Simulation summary

LDA predicts that Mo3CrN4 (space group R-3m) (remark: doubtful) has a magnetic moment of 0.30 μB/atom.